When CaReO3 (space group No. 167) is calculated with r²SCAN, the magnetization M is 0.00 μ_B/atom.

When Fe4GeO8 (space group R3m) is calculated with r²SCAN, the ΔE_f is -1.62 eV/atom.

When HfNiGe (space group No. 62) is calculated with r²SCAN, the ΔE_f is -0.77 eV/atom.

When NbIn5Al (space group No. 6) is calculated with r²SCAN, the ΔE_f is -0.08 eV/atom.

When LaCoSi (space group No. 129) (double counting: fixed, bands: pbesol, kelvin: 600) is calculated with PBEsol+DMFT at 600 K with a fixed double counting, paramagnetic, the DMFT spectral gap in the paramagnetic state is 0.0 eV, the effective mass enhancement from dynamical mean-field theory is 1.60, the γ per formula unit (DMFT) is 11.5 mJ/(mol K²), the maximum persistent local magnetic moment along one axis in the paramagnetic state (DMFT) is 0.30 Bohr magnetons and the maximum DMFT instantaneous local moment √⟨m_z²⟩ is 1.43 Bohr magnetons.

We ran r²SCAN+rVV10 on AlGe2N3 (space group Pca21) and found that its magnetization M is 0.00 μ_B/atom.

When Cu4ZnO3 (space group No. 1) is calculated with r²SCAN, the density is 6.08 g cm⁻³, the signed distance to the hull of all other phases (positive above) is 59 meV/atom and the cohesive energy is 3.93 eV/atom.

When the (100) facet of Na4Li7Cu3SnTe9 (space group No. 20) is calculated with r²SCAN, the surface energy σ is 0.22 J m⁻².

When HoCrCoSi2 (space group No. 129) is calculated with r²SCAN, the volume per atom is 15.4 Å^3/atom.

We ran r²SCAN on KTlBiF6 (space group P3) and found that its modulus of rigidity is 19 GPa and its E-modulus is 51 GPa.

When FePdSbO5 (space group No. 10) is calculated with r²SCAN+U+rVV10, the ΔE_f is -1.38 eV/atom.

When Zn3CoTe5 (space group No. 6) is calculated with r²SCAN+rVV10, the density is 6.24 g cm⁻³, the signed distance to the hull of all other phases (positive above) is 51 meV/atom, the cohesive energy is 2.88 eV/atom and the total DOS at the Fermi energy is 0.14 per eV per atom.

When MnAlO3 (space group No. 2) (double counting: following, bands: pbesol, kelvin: 600) is calculated with PBEsol+DMFT at 600 K, the fraction of states at the poorer edge of the gap from a single magnetic species in dynamical mean-field theory is 61 %.

When Re5Os4B (space group No. 194) is calculated with r²SCAN, the modulus of rigidity is 220 GPa and the E-modulus is 557 GPa.

When Sr2LaO3 (space group No. 12) is calculated with r²SCAN, the magnetization M is 0.00 μ_B/atom.

When Fe4Ga2O9 (space group No. 12) is calculated with r²SCAN+U, the magnetization M is 0.00 μ_B/atom.

When Cs3Bi2Cu3S6 (space group No. 12) is calculated with r²SCANh, the calculated E_g^dir is 1.66 eV, the density is 5.11 g cm⁻³ and the signed distance to the hull of all other phases (positive above) is 14 meV/atom.

When Ba2SmMgN3 (space group P4/mmm) is calculated with r²SCAN, the density is 5.57 g cm⁻³ and the signed distance to the hull of all other phases (positive above) is 353 meV/atom.

When SrBi2SiO6 (space group No. 14) is calculated with r²SCAN, the volume per atom is 15.2 Å^3/atom.

We ran r²SCAN on GdIrO3 (space group No. 63) and found that its density is 11.35 g cm⁻³, its signed distance to the hull of all other phases (positive above) is 94 meV/atom and its cohesive energy is 6.15 eV/atom.

When SrNbSe3 (space group No. 62) is calculated with r²SCAN+rVV10, the ΔE_f is -1.41 eV/atom.

We ran r²SCAN+rVV10 on the (120) surface of Ti2MnNiGe2 (space group Pmn21) and found that its surface energy σ is 1.89 J m⁻².

When ZnFe2F8 (space group No. 81) is calculated with r²SCAN+U, the ΔE_f is -2.57 eV/atom.

When BaSrZrO4 (space group No. 57) is calculated with r²SCAN, the magnetization M is 0.00 μ_B/atom.

When SrSc3As3 (space group P21/m) is calculated with r²SCAN, the ΔE_f is -1.29 eV/atom.

We ran r²SCAN on Na7TaO6 (space group R3) and found that its ΔE_f is -1.95 eV/atom.

We ran r²SCAN on Cu3Ge (space group P63/mmc) and found that its ΔE_f is 0.02 eV/atom.

When Ba2LaSc2AlO8 (space group No. 26) is calculated with a learned potential, on a structure that the potential relaxed and DFT didn't, the MLIP-relaxed volume (no DFT relaxation) is 14.09 Å^3/atom, the E_f (MLIP energy and geometry, not DFT-relaxed) is -3.627 eV/atom and the MLIP energy above competing phases (MLIP-relaxed structure, no DFT relaxation) is 20 meV/atom.

We ran r²SCAN+rVV10 on PdIn2SiSe6 (space group P31) and found that its density is 5.21 g cm⁻³, its signed distance to the hull of all other phases (positive above) is 91 meV/atom and its cohesive energy is 3.55 eV/atom.

We ran PBEsol+DMFT at 600 K with a fixed double counting, paramagnetic on iron telluride (space group No. 194) (double counting: fixed, bands: pbesol, kelvin: 600) and found that its DMFT spectral gap in the paramagnetic state is 0.0 eV, its maximum persistent local magnetic moment along one axis in the paramagnetic state (DMFT) is 2.34 Bohr magnetons and its maximum DMFT instantaneous local moment √⟨m_z²⟩ is 2.62 Bohr magnetons.

When LuScRuAu (space group P4/nmm) is calculated with GGA-PBEsol, the magnetization M is 0.00 μ_B/atom.

We ran r²SCAN on GaSi3N5 (space group No. 4) and found that its density is 3.88 g cm⁻³, its signed distance to the hull of all other phases (positive above) is 141 meV/atom and its cohesive energy is 5.53 eV/atom.